Formula, Symmetry, Method, Remark, Spin moment of Rh [μB]
cubic HoRh, No. 221, LDA, 4f moments left out, 0.00
B2 YRh, Pm-3m, BLYP, -, 0.00
orthorhombic Rh₂Si, No. 62, optB86b-vdW, -, 0.00